transition-state theory on optB88-vdW//r²SCAN+rVV10 gives the reaction O-H* + HfCl4 → O-HfCl3* + HCl at a full inhibitor layer of tris(dimethylamino)(methyl)silane (bound by SiMe(NMe2)3 + H* → SiC5H15N2* + C2H7N; 1.4 per nm²) on amorphous SiO2 surface with an OH density of 4.1 nm⁻² (surface cell area 1.45 nm², p = 10 Pa) (remark: not checked against measurements; one patch of a glass that a learned potential made; the slab has a lower form; with estimated vibrations) a log10 of the net rate per site in s⁻¹ at 150 °C, ignoring competing reactions of 1.5, a log10 of the net rate per site in s⁻¹ at 250 °C, ignoring competing reactions of 1.3 and a log10 of the net rate per site in s⁻¹ at 350 °C, ignoring competing reactions of 1.2. ωB97M-V//ωB97X-D3(BJ) gives the gas-phase abstraction Pt(CH3)3Cp + H → Pt(CH2)(CH3)2Cp + H2 an Eckart tunnelling correction κ for the highest-energy TS at 100 °C of 4.3, an Eckart tunnelling correction κ for the highest-energy TS at 200 °C of 2.4, an Eckart tunnelling correction κ for the highest-energy TS at 300 °C of 1.8 and an Eckart tunnelling correction κ for the highest-energy TS at 400 °C of 1.6. LAK on r²SCAN geometries predicts that an In atom (with a share of the trapped electrons; neighbours O at 2.19, 2.20, 2.23, 2.24 and 2.28 Å; nearest metal Ga at 2.95 Å; 1.85 Å from the defect) at an O vacancy (charge 0; the missing O was bonded to 3 In and 1 Ga; nearest metals Ga at 1.4 Å, In at 1.9 Å, In at 2.2 Å, In at 2.6 Å and Ga at 3.4 Å) in amorphous InGaZnO4 (remark: such values missed their lab check, which had only other elements; a learned potential made the glass; the sign means little, as η is near 1) has a ¹¹⁵In quadrupolar coupling constant C_Q of 76 MHz and an asymmetry ηQ of the quadrupole coupling tensor of 0.99. ωB97M-V with measured sublimation enthalpies and rev-vdW-DF2's formation energy of the solid predicts that the reaction Ti(N(CH3)2)4(g) + 2 Al(CH3)2Cl(g) → TiAl(s) + Al(CH3)Cl2(g) + 1/2 HN(CH3)2(g) + 7/2 CH3NCH2(g) + 3 CH4(g) (remark: this method missed its lab check) has an enthalpy change of the reaction at 298 K of 2.51 eV. ωB97X-D3(BJ) predicts that gaseous CH3CCl3⁺ (doublet, in loosely held pieces, cation of: 1,1,1-trichloroethane) has a C-H distance (min.) of 1.089 angstrom, a C–C separation of 1.467 angstrom and a C-Cl distance (min.) of 1.641 angstrom. HSE06 predicts that an O vacancy near where SiO2 meets the (11-20) face of 4H-SiC (3.9 Å deep in the a-SiO2 layer measured from interface 1, bonded to 2 Si) (remark: one site in one model; a metastable level; not converged with the cell's size; this method missed its lab check) has a defect level (+2/+1) above EV of 4H-SiC of 0.64 eV, a (+2/+1) level below EC of 4H-SiC of 2.49 eV, a (+2/+1) charge transition level above the a-SiO2 VBM of 2.97 eV and a depth of the (+2/+1) defect level below the conduction band edge of amorphous SiO2 of 4.51 eV. HSE06 predicts that a Si dangling bond (backed by three Si) near the interface of SiO2 on Si(001) under 1.5% biaxial compression (0.9 Å from interface 2 on the Si side) (remark: one site in one model; one charge is only metastable; this method failed its lab check) has a +1/0 CTL with respect to the VBM of Si of -0.22 eV, a trap depth below the Si conduction band, +1/0 transition of 1.17 eV, a (+1/0) charge transition level above the a-SiO2 VBM of 3.95 eV and a depth of the (+1/0) defect level below the conduction band edge of amorphous SiO2 of 3.52 eV. r²SCAN+rVV10//rev-vdW-DF2 predicts that the reaction RuO(dmpd)* → Ru(dmpd)* + O* on Ru(10-11) (dmpd: 2,4-dimethylpentadienyl) (remark: this method puts whole depositions too far uphill) has an energy change of the surface reaction, each species adsorbed on its own of -0.56 eV. rev-vdW-DF2 predicts that an adatom of O on free-standing monolayer GaTe has a preferred charge state when the Fermi level lies at the middle of the band gap of 0.00 e. r²SCAN+rVV10 predicts that a shorted metal-ferroelectric-metal structure of Pca2_1 Hf0.5Zr0.5O2(001) with N-terminated NbN(111) as top and bottom electrodes (8 cation layers, ordered alloy, rock-salt NbN strained to match the film, abrupt interfaces, single domain, polarization referenced to cubic fluorite) (remark: not checked against measurements) has a mean bulk cation–anion polar displacement along the out-of-plane direction of 0.29 angstrom. scalar-relativistic Hartree-Fock gives the isolated neutral O–Cr diatomic system (lowest potential curve found, separated-atom asymptote set to zero) (remark: not checked against measurements) an E_int at R = 0.9 Å of 39.37 eV, an E_int at R = 1 Å of 23.38 eV, an E_int at R = 1.1 Å of 13.71 eV, an E_int at R = 1.2 Å of 7.544 eV, an E_int at R = 1.3 Å of 3.643 eV and an E_int at R = 1.4 Å of 1.406 eV. B2GP-PLYP-D3(BJ)//ωB97X-D3(BJ) gives dissociative electron attachment to gas-phase GaH(AsH3) producing GaH⁻ and AsH3 (remark: not checked against measurements) a thermochemical reaction threshold ΔE(0 K) of 0.16 eV.